Simulation summary

r2SCAN+rVV10 gives a surface Si atom (bonded to 3 Si, and to C of the adsorbate; 0.1 Å below the adsorbate-free surface's top heavy atom) beside reacted CF2 (turned into CHF2 (with H from the slab, on Si)) on hydrogen-passivated Si(111) surface with one H per outermost Si atom (at a coverage of 0.87/nm²) (remark: other products may be lower) a bond distance R(Si–Si) of 2.34 Å and a silicon–carbon bond distance to the adsorbate of 1.94 Å.